Within rev-vdW-DF2, 1T-tantalum disulfide is found to have a density of states within about 0.2 eV of the Fermi level of 0.497 states/eV per atom and a mean Fermi velocity of 5.283 10⁵ m/s. Within PBEsol+SOC, Co2NiAl [Fm-3m] (-1.6% uniaxial strain parallel to [111]) is found to have a density of states within about 0.2 eV of the Fermi level of 1.009 states/eV per atom, a largest spin moment on one atom of 0.959 μB and a largest orbital moment on one atom, in size of 0.055 μB. Within DFT (r2SCAN), Cd2Al [Immm] is found to have a density of states within about 0.2 eV of the Fermi level of 0.317 states/eV per atom, a mean Fermi velocity of 13.04 10⁵ m/s, a shear modulus (Hill average) of 10.61 GPa, a Young's modulus (Hill average) of 29.78 GPa, a Poisson's ratio (Hill average) of 0.404 and a longitudinal speed of sound in a polycrystal of 3.086 km/s. Cr2InC [P63/mmc] (on the lattice of V2InC) was studied in DFT (r2SCAN), where its density of states within about 0.2 eV of the Fermi level equals 0.697 states/eV per atom, its spin polarisation near the Fermi level equals 40.03 % and its largest spin moment on one atom equals 2.442 μB. Ti2Co3Ga [R-3m] was studied in hybrid DFT (HSE06), where its density of states within about 0.2 eV of the Fermi level equals 0.553 states/eV per atom. Within DFT (r2SCAN), HfAuZn4 [F-43m] is found to have a density of states within about 0.2 eV of the Fermi level of 0.766 states/eV per atom. Within DFT (LDA), SmPt2Zn2 [P4/mmm] is found to have a density of states within about 0.2 eV of the Fermi level of 3.339 states/eV per atom, a spin polarisation near the Fermi level of 88.92 % and a largest spin moment on one atom of 5.523 μB. Within DFT (PBEsol), ScZr2Au3Al3 [Amm2] is found to have a density of states within about 0.2 eV of the Fermi level of 0.412 states/eV per atom. Ni2AgCu5 [C2/m] (+2% biaxial strain in the (010) plane) was studied in DFT (r2SCAN), where its density of states within about 0.2 eV of the Fermi level equals 0.472 states/eV per atom, its spin polarisation near the Fermi level equals -26.76 % and its largest spin moment on one atom equals 0.465 μB. Within WC, Co2Pt [P-3m1] is found to have a density of states within about 0.2 eV of the Fermi level of 0.848 states/eV per atom, a mean Fermi velocity of 4.018 10⁵ m/s, a spin polarisation near the Fermi level of -58.33 %, a largest spin moment on one atom of 1.791 μB and an orbital moment of the most magnetic element of 0.101 μB. Within AM05, ZrTi2PtSi4 [Pm] ((001) in-plane biaxial strain of +0.8%) is found to have a density of states within about 0.2 eV of the Fermi level of 0.511 states/eV per atom. Ag2AuSb4 [C2/m] was studied in hybrid DFT (HSE06), where its density of states within about 0.2 eV of the Fermi level equals 0.394 states/eV per atom. Sc2Pt2Al [Immm] was studied in DFT (r2SCAN), where its density of states within about 0.2 eV of the Fermi level equals 0.593 states/eV per atom, its shear modulus (Hill average) equals 48.29 GPa, its Young's modulus (Hill average) equals 130.0 GPa, its Poisson's ratio (Hill average) equals 0.345, its longitudinal speed of sound in a polycrystal equals 4.705 km/s and its transverse speed of sound in a polycrystal equals 2.285 km/s. Within DFT (r2SCAN), Cr4NbGa3 [I4/mmm] is found to have a density of states within about 0.2 eV of the Fermi level of 0.296 states/eV per atom, a spin polarisation near the Fermi level of -49.81 % and a largest spin moment on one atom of 2.745 μB. Cs2MgPbP2 [P-4m2] was studied in DFT (PBEsol), where its density of states within about 0.2 eV of the Fermi level equals 0.210 states/eV per atom. Within DFT (LDA), NiCuAl2 [P4/mmm] is found to have a density of states within about 0.2 eV of the Fermi level of 0.216 states/eV per atom and a mean Fermi velocity of 9.184 10⁵ m/s. Within HSEsol, Ta2Co7 [C2/m] (on the lattice of Hf2Co7) is found to have a density of states within about 0.2 eV of the Fermi level of 0.426 states/eV per atom, a spin polarisation near the Fermi level of -14.07 % and a largest spin moment on one atom of 2.043 μB. Within OFR2, AuCu2Ag [P4/mmm] is found to have a density of states within about 0.2 eV of the Fermi level of 0.262 states/eV per atom and a mean Fermi velocity of 8.848 10⁵ m/s. Within DFT (PBEsol), Hf2RhAu3 [P4mm] is found to have a density of states within about 0.2 eV of the Fermi level of 0.452 states/eV per atom. NbPd2Al [P4/mmm] was studied in hybrid DFT (HSE06), where its density of states within about 0.2 eV of the Fermi level equals 0.430 states/eV per atom and its mean Fermi velocity equals 7.276 10⁵ m/s. Within hybrid DFT (HSE06), Ta3Sn [Pm-3n] (at 8 GPa) is found to have a density of states within about 0.2 eV of the Fermi level of 0.726 states/eV per atom. Within DFT (PBEsol), ordered AlP0.2As0.8 [R-3m] (+3.6% uniaxial strain parallel to [0001]) is found to have a density of states within about 0.2 eV of the Fermi level of 0.344 states/eV per atom, an energy relative to the unstrained cell of 5.819 meV/atom and a uniaxial stress, positive in tension of 3.167 GPa. RuIr6Ni [P4/mmm] was studied in hybrid DFT (HSE06), where its density of states within about 0.2 eV of the Fermi level equals 0.709 states/eV per atom. Within DFT (PBEsol), MgSc2N [P63/mmc] is found to have a density of states within about 0.2 eV of the Fermi level of 0.979 states/eV per atom. TaTi2W3Al2 [C2] was studied in DFT (r2SCAN), where its density of states within about 0.2 eV of the Fermi level equals 1.026 states/eV per atom. MnCo5Ga2 [I4/mmm] ((110) in-plane biaxial strain of +1%) was studied in DFT (PBEsol), where its density of states within about 0.2 eV of the Fermi level equals 0.801 states/eV per atom, its spin polarisation near the Fermi level equals -36.52 %, its largest spin moment on one atom equals 2.727 μB, its energy relative to the unstrained cell equals 1.284 meV/atom and its mean in-plane stress, positive in tension equals 1.989 GPa. Within DFT (r2SCAN), ordered Mg0.875Cd0.125 [P-6m2] (remark: doubtful) is found to have a density of states within about 0.2 eV of the Fermi level of 0.280 states/eV per atom. Ir2AgZn5 [I4/mmm] (-0.5% uniaxial strain along [100]) was studied in MS0, where its density of states within about 0.2 eV of the Fermi level equals 0.363 states/eV per atom. Fe5CoPd2Ni2 [P4/mmm] ((001) in-plane biaxial strain of -1%) was studied in HISS, where its density of states within about 0.2 eV of the Fermi level equals 0.357 states/eV per atom, its spin polarisation near the Fermi level equals -47.89 % and its largest spin moment on one atom equals 3.402 μB. Within vdW-DF2, MnNbCo4 [F-43m] is found to have a density of states within about 0.2 eV of the Fermi level of 1.221 states/eV per atom, a spin polarisation near the Fermi level of -52.01 % and a largest spin moment on one atom of 3.318 μB. CrRu2MoN4 [P3m1] was studied in v2-sregTM, where its density of states within about 0.2 eV of the Fermi level equals 0.719 states/eV per atom. Within DFT (r2SCAN), Ca5PdAg4 [P4/mmm] (+0.5% uniaxial strain parallel to [100]) is found to have a density of states within about 0.2 eV of the Fermi level of 0.572 states/eV per atom, an energy relative to the unstrained cell of 0.125 meV/atom and a uniaxial stress, positive in tension of 0.200 GPa.